crystal  symmetry  system  method  bulk modulus [GPa]
Ti2W5  R-3m  -  DFT-PBEsol  249
tetragonal TiNbWAl intermetallic  I4/mmm  -  hybrid DFT (HSE06)  176
tetragonal BaMgGaSn₂ intermetallic  I4̄m2  -  DFT-PBEsol  41
monoclinic La₂YLuPSbBi₂  Pm  -  DFT-PBEsol  63
tetragonal Au₅GeSb  P4/mmm  -  DFT-PBEsol  123
rhombohedral AlCdSbSe  R3m  -  DFT (r2SCAN)  53
rhombohedral manganese telluride Mn₃Te₄  R3̄m  -  rVV10  33
tetragonal AgAuSn intermetallic  I4mm  -  hybrid DFT (HSE06)  85
tetragonal TaMoGa intermetallic  I4mm  -  PET-OMat-S (machine-learned potential)  181
orthorhombic cobalt manganese boride CoMn₃B₂  Fmm2  -  DFT-PBEsol  313
Sr2SbBr  P4/mmm  -  AM05  31
cubic Hf₈CN  Fm3̄m  -  DFT-PBEsol  153
tetragonal SrCuSn intermetallic  P4/nmm  -  DFT-PBEsol  47
tetragonal MoPt₂Ni intermetallic  P4/mmm  -  SevenNet-l3i5 (machine-learned potential)  202
Mg4PdSn  I422  -  hybrid DFT (HSE06)  58
cubic strontium calcium gold phosphide SrCaAuP  F4̄3m  -  MACE-MPA-0 (machine-learned potential)  41
tetragonal iridium germanide Ir₃Ge  I4/mcm  -  PET-MAD-S 1.6 (machine-learned potential)  251
monoclinic Zn₃CdS₂Se₂  Pm  -  PET-MAD-S 1.6 (machine-learned potential)  64
monoclinic La₄SeS₃At₄  Cm  -  rVV10  27
pyrite-type PdSe₂  -  at 16 GPa  DFT-PBEsol  178
tetragonal Nb₃Zn₂In intermetallic  P4/mmm  -  hybrid DFT (HSE06)  149
rhombohedral SnNa₂GeCl₆  R3  -  DFT (r2SCAN)  8
Ta2Nb2W4BC3  Cm  -  PET-OMat-S (machine-learned potential)  254
Cd6SeS5  P-62m  -  DFT (LDA)  95